## rhombohedral P2SrZr (R-3m)
r2SCAN+rVV10 results
formation energy from the elements: -1.44 eV per atom

## trigonal AsBiBr2Cd (P3m1)
rev-vdW-DF2 results
formation energy from the elements: -0.48 eV per atom

## tetragonal BiKMg (P4/nmm)
HSE06 results
formation energy from the elements: -0.59 eV per atom

## tetragonal PVZr (I4/mmm)
r2SCAN results
formation energy from the elements: -1.21 eV per atom

## tetragonal Ag2FeGaS4 (I-4)
r2SCAN+rVV10 results
formation energy from the elements: -0.49 eV per atom

## hexagonal CsN2O6Tl (P-6m2)
r2SCAN results
formation energy from the elements: -0.79 eV per atom

## CuAu-ordered AlCuSe2 (P-4m2)
HSE06 results
formation energy from the elements: -0.80 eV per atom

## monoclinic BiBr2Sb (C2/m)
r2SCAN+D4 results
formation energy from the elements: -0.52 eV per atom

## orthorhombic As2Si2Zn (P2221)
r2SCAN results
formation energy from the elements: -0.10 eV per atom

## BaCaAs2O7 (P-1)
r2SCAN+rVV10 results
formation energy from the elements: -2.34 eV per atom

## trigonal I2In2MgTe3 (P3m1)
r2SCAN+rVV10 results
formation energy from the elements: -0.69 eV per atom

## chalcopyrite CuGaS2 (I-42d)
r2SCAN+rVV10 results
formation energy from the elements: -0.71 eV per atom

## orthorhombic AcPt (Pnma)
r2SCAN results
formation energy from the elements: -1.23 eV per atom

## TcPt8 (I4/mmm)
r2SCAN results
formation energy from the elements: -0.08 eV per atom

## tetragonal BaBi2Mn2 (I4/mmm)
r2SCAN results
formation energy from the elements: -0.55 eV per atom

## trigonal Cu2SiSnY2 (P3m1)
r2SCAN results
formation energy from the elements: -0.66 eV per atom

## RbF3 (R-3m)
r2SCAN results
formation energy from the elements: -1.56 eV per atom

## cubic HK (Fm-3m)
HSE06+D3 results
formation energy from the elements: -0.31 eV per atom
lab value: formation enthalpy = -58 kJ/mol (298 K, calorimetry)

## monoclinic LiWO3(OH)·H2O (P21)
r2SCAN+rVV10 results
formation energy from the elements: -1.78 eV per atom

## marcasite-type P2Ru
r2SCAN results
formation energy from the elements: -0.69 eV per atom

## tetragonal HLaPt2Zn2 (I4/mmm)
r2SCAN results
formation energy from the elements: -0.69 eV per atom

## orthorhombic Br2CdHg2S2 (I212121)
r2SCAN+rVV10 results
formation energy from the elements: -0.57 eV per atom

## tetragonal KPRu (P4/nmm)
r2SCAN+rVV10 results
formation energy from the elements: -0.64 eV per atom

## tetragonal CeO4Ti (P4/nbm)
r2SCAN+rVV10 results
formation energy from the elements: -3.52 eV per atom

## PbPO3F (P31)
r2SCAN results
formation energy from the elements: -2.26 eV per atom

## BaIn3Sn (I4mm)
r2SCAN results
formation energy from the elements: -0.47 eV per atom

## tetragonal Be12Sc (I4/mmm)
r2SCAN results
formation energy from the elements: -0.13 eV per atom

## BaTeO3 (R3m)
PBE results
formation energy from the elements: -1.83 eV per atom

## brannerite-type ZnV2O6 (C2/m)
r2SCAN results
formation energy from the elements: -2.33 eV per atom

## tetragonal FeH2Ta2 (I4/mmm)
r2SCAN results
formation energy from the elements: -0.13 eV per atom

## orthorhombic NaNbS3 (Pna21)
r2SCAN+rVV10 results
formation energy from the elements: -1.12 eV per atom

## trigonal Br2O6Zn (P3)
r2SCAN+rVV10 results
formation energy from the elements: -0.23 eV per atom